First-principles data

Within ωB97M-V/SMD//B3LYP-D4 with 12 explicit outer waters, [Zn(C2H7NO)2(H2O)2]²⁺ dissolved in water (octahedral, singlet, ligand bound by 2 alcohol OH and 2 amine N, protonated at coordinated alcohol O ×2; ligand, in any protonation state: ethanolamine) is found to have a sum of IAO charges on the outer-shell water molecules of 0.30 e. SnPd2Li in No. 225 (at the r2SCAN equilibrium geometry) was studied in r2SCAN meta-GGA (remark: the lattice has imaginary phonons at 295 K in one or more functionals), where its ρ₀λ product (constant mean free path approximation) equals 8.28 ×10⁻¹⁶ Ω m². an isolated N⁰–Cr⁰ atom pair (state: lowest found, energy reference: free atoms) was studied in scalar-relativistic ωB97M-V (remark: not checked against measurements), where its interaction energy at a separation of 0.1 Å equals 12038.2 eV, its interaction energy at a separation of 0.125 Å equals 8407.1 eV, its interaction energy at a separation of 0.15 Å equals 6144.4 eV, its interaction energy at a separation of 0.2 Å equals 3541.6 eV, its interaction energy at a separation of 0.25 Å equals 2192.1 eV and its interaction energy at a separation of 0.3 Å equals 1442.6 eV. Within RPBE//rev-vdW-DF2, the decomposition of Ta(N(CH3)2)4* to Ta(N(CH3)2)3* and N(CH3)2* on the aluminum-terminated (110) surface of Al3Ta (remark: this method puts whole depositions too far uphill) is found to have a ΔrE for separately adsorbed species of -1.36 eV.